orthorhombic Zr2MoSi6 (C222); DFT (PBEsol); DOS near E_F (about ±0.2 eV): 0.259 states/eV per atom; G_Hill: 122.0 GPa; VRH-averaged elastic modulus E: 292.6 GPa; Poisson's ratio (Hill): 0.199; longitudinal acoustic velocity (polycrystalline average): 7.722 km/s; shear sound speed (polycrystalline): 4.733 km/s
orthorhombic MgScNi (Cmcm); DFT-LDA; DOS near E_F (about ±0.2 eV): 0.740 states/eV per atom
tetragonal Hf2VAu (P4/mmm); HSE12s; DOS near E_F (about ±0.2 eV): 0.766 states/eV per atom; mean magnitude of the group velocity on the Fermi surface: 3.920 10⁵ m/s; G_Hill: 40.92 GPa; VRH-averaged elastic modulus E: 111.9 GPa; elastic constant C11: 190.3 GPa; elastic constant C12: 124.5 GPa
α-Sn (Fd-3m); r2SCAN+SOC; DOS near E_F (about ±0.2 eV): 0.040 states/eV per atom
orthorhombic Y2PtAl (Amm2), lattice parameters set to La2PtAl values; r2SCAN meta-GGA; DOS near E_F (about ±0.2 eV): 0.930 states/eV per atom; mean magnitude of the group velocity on the Fermi surface: 3.283 10⁵ m/s; free-carrier plasma energy averaged over all directions: 3.494 eV; ρ_0λ averaged over transport directions: 15.93 10⁻¹⁶ Ω m²
cubic TiNiCuAl (F-43m), (001)-plane biaxial strain: -0.5%; DFT-LDA; DOS near E_F (about ±0.2 eV): 0.517 states/eV per atom; mean magnitude of the group velocity on the Fermi surface: 3.135 10⁵ m/s
Mo3Ru (P4/mmm); DFT-LDA; DOS near E_F (about ±0.2 eV): 1.143 states/eV per atom; mean magnitude of the group velocity on the Fermi surface: 3.611 10⁵ m/s
monoclinic CSi7 (Cm); r2SCAN meta-GGA; DOS near E_F (about ±0.2 eV): 0.032 states/eV per atom
tetragonal LuSc3In4 (I4/mmm); DFT-LDA; DOS near E_F (about ±0.2 eV): 0.933 states/eV per atom
RbO3 (P21); r2SCAN+rVV10; DOS near E_F (about ±0.2 eV): 0.804 states/eV per atom
tetragonal MoPt (P4/nmm); HSEsol; DOS near E_F (about ±0.2 eV): 0.441 states/eV per atom; mean magnitude of the group velocity on the Fermi surface: 7.338 10⁵ m/s
tetragonal LaOs2Al2B (P4/mmm); DFT (PBEsol); DOS near E_F (about ±0.2 eV): 0.340 states/eV per atom; G_Hill: 108.8 GPa; VRH-averaged elastic modulus E: 266.3 GPa; elastic constant C11: 394.2 GPa; elastic constant C12: 96.57 GPa; elastic constant C13: 60.40 GPa
AlB2-type zirconium diboride; BEEF-vdW; DOS near E_F (about ±0.2 eV): 0.108 states/eV per atom
hexagonal ScPtGa (P6_3/mmc), lattice parameters set to TiPtGa values; HISS+SOC; DOS near E_F (about ±0.2 eV): 0.226 states/eV per atom
cubic Ti2WNi (Fm-3m), +0.5% [001] uniaxial strain; HSEsol+SOC; DOS near E_F (about ±0.2 eV): 0.306 states/eV per atom; mean magnitude of the group velocity on the Fermi surface: 3.542 10⁵ m/s; strain energy: 0.272 meV atom⁻¹; uniaxial normal stress (compression negative): 1.296 GPa
Ca3Ag (P-6m2), on the lattice of Ca3Mg; HSE06 hybrid DFT; DOS near E_F (about ±0.2 eV): 0.760 states/eV per atom; mean magnitude of the group velocity on the Fermi surface: 5.070 10⁵ m/s